DFT results

Crystal  Symmetry  Theory  Result
rhombohedral Sc4NiRh2Zn  R-3m, rhombohedral  r²SCAN  absorption of a small sphere in water (400 to 700 nm) 21 μm²/μm³; absorption of a small sphere in water (700 to 1350 nm) 7.5 μm²/μm³
monoclinic SrLaMnSbO6  Pc, monoclinic  r2SCAN+U  field gradient Vzz (Sb) 1.04 ×10²¹ V/m²; field gradient's asymmetry (Sb) 0.91; quadrupole coupling size (Sb) 13.7 MHz; highest NQR line (Sb) 3.68 MHz